DFT-HSE06 gives a Nb-for-Mo substitution (NbMo) in D019 MoIr3 (25% Nb substitution) a DOS near EF (about ±0.4 eV) of 0.440 states/eV per atom.
DFT-r2SCAN predicts that ZrNb2MoN4 [P3m1, No. 156] has a DOS near EF (about ±0.4 eV) of 0.348 states/eV per atom.
DFT-HSE06 gives the TiV6Mo5 (010) surface [Cmmm, No. 65] (6.5 Å thick layer) a DOS near EF (about ±0.2 eV) of 0.920 states/eV per atom.
HSE12s predicts that a Ca-for-Ba substitution (CaBa) in EuGe2-type barium disilicide (16.7% Ca substitution) has a DOS near EF (about ±0.4 eV) of 0.199 states/eV per atom.
PET-OMat-S (machine-learned potential) gives a Cd-for-Ga substitution (CdGa) in La2Ni2Ga [C2/c, No. 15] (on 1 of 6 sublattice sites) a ΔE_sub of 0.75 eV.
DFT-r2SCAN gives the CsAlSe2 (001) surface [C2/c, No. 15] (11.1 Å thick layer) an electron affinity χ of 2.32 eV.
rVV10 predicts that a 2D sheet of V2CrS6 [C2/m, No. 12] (1L nanosheet) has a cleaving energy of 0.44 J m⁻².
DFT-HSE06 gives neutral O in an interstitial position (O_i) in Zn6S5Se [C222, No. 21] (supercell of 24 atoms) a largest atomic shift in the host crystal of 0.488 angstrom.
DFT-HSE06 predicts that a neutral Sn-on-S antisite (SnS) (4-fold site) in CaSn2S4 [Ama2, No. 40] (supercell of 28 atoms) has a calculated maximum gap around the Fermi energy of 1.369 eV and a calculated HOMO-LUMO energy gap ΔEHL of 1.369 eV.
DFT-HSE06 predicts that the (100) surface of CaIn2Ga2 [I4/mmm] (6.8 Å film) has a calculated Eg of 0.00 eV.
DFT-r2SCAN gives a Sb-for-Ge substitution (SbGe) (site 4 of 4) in Y3Fe2Ge7 [P2/m, No. 10] (on 1 of 14 sublattice sites) a cell length a of 4.188 angstrom, a b lattice parameter of 4.269 angstrom, a lattice parameter c of 12.71 angstrom, an average bond length at the dopant site (2 nearest neighbors) of 2.446 angstrom and a volumetric strain based on volume per atom of 2.099 %.
DFT-PBEsol gives a neutral Sc monovacancy (VSc) in ScZrZn2 [P4/mmm, No. 123] (supercell of 32 atoms) a DOS near EF (about ±0.4 eV) of 0.858 states/eV per atom.
DFT-PBEsol predicts that Ba2AuO2Cl [R-3m] has a single-crystal elastic constant C44 of 11.91 GPa, a polycrystalline Poisson's ratio ν (Hill average) of 0.363, a polycrystalline longitudinal elastic wave velocity vl of 3.334 km s⁻¹, a transverse sound velocity vt of the polycrystalline aggregate of 1.545 km s⁻¹ and a θD^el of 176.8 K.
DFT-r2SCAN predicts that a Cd-for-Nb substitution (CdNb) in D022 niobium trialuminide [I4/mmm, No. 139] (6.25% Cd substitution) has a DOS near EF (about ±0.4 eV) of 0.195 states/eV per atom.
MS0 predicts that the (100) surface of W2Al5 [P4/mbm] (18.2 Å film) has a calculated Eg of 0.00 eV.
DFT-PBEsol predicts that Nb substituting for Ga in V2GaC [P63/mmc] (1 in 8) has a DOS near EF (about ±0.4 eV) of 0.552 states/eV per atom.
DFT-r2SCAN gives the Ta8Cr (110) surface [I4/mmm, No. 139] (13.8 Å thick layer) a ⟨dNN⟩ of 2.740 angstrom, an extent of the slab's atomic coordinates along the surface normal of 11.44 angstrom and a shortest interatomic distance of 2.611 angstrom.
BEEF-vdW predicts that a sheet of WMoVSe6 has a VBM depth below vacuum of 5.56 eV.
PBEsol+U predicts that the HgZnS2 (010) surface [Pmc2_1, No. 26] (20.7 Å thick layer) has a calculated Eg of 0.82 eV.
MACE-MPA-0 (machine-learned potential) predicts that InGaTe [P3m1] has a heat of formation of -0.20 eV/atom.
DFT-r2SCAN gives a neutral Sb-on-Sc antisite (SbSc) (next to 4 Sb and 2 Se) in Sc4Sb3Se [Cmmm, No. 65] (vs. pure elements, 32 atoms/cell) a defect formation energy of 3.55 eV.
DFT-r2SCAN gives a neutral O monovacancy (VO) (next to 4 Nd) in pyrochlore Nd2Pt2O7 (supercell of 44 atoms) (remark: doubtful) a cell spin magnetic moment of 25.78 μ_B and a maximum atom-resolved spin moment of 2.807 μ_B.
DFT-HSE06 gives PdPt3O2Cl4 [C2/m, No. 12] a conduction-band effective mass of 1.44 m0.
DFT-HSE06 predicts that americium antimonide [R-3m, No. 166] has a DOS near EF (about ±0.4 eV) of 0.784 states/eV per atom and a maximum atom-resolved spin moment of 6.426 μ_B.